Computed values

SiO₂(101) (α-cristobalite, single SiOH: 4.9 nm⁻²), surface O atom (bonded to H and Si, and to Al of the adsorbate; 0.2 Å above the adsorbate-free surface's top heavy atom) beside the adsorbed product of the step O-SiMe3* + Al2Me6 → O-Al2Me5* + SiMe4 (earlier: SiMe3(NMe2) binds at O-H and loses NMe2 as HNMe2), at a coverage of 0.61/nm² by r²SCAN ΔSCF on r²SCAN+rVV10 geometries (remark: its lab check passed, but had no case like this; the product may have lower forms) -> O 1s binding energy (referenced to the vacuum level of the adsorbate-free surface, calibrated to one measured line) 540.06 eV, binding energy offset of the oxygen 1s photoemission peak from the substrate's own peak 2.09 eV, initial-state O 1s chemical shift referenced to the substrate signal 1.72 eV, final-state relaxation term in BE(O 1s) − BE(substrate O 1s) 0.37 eV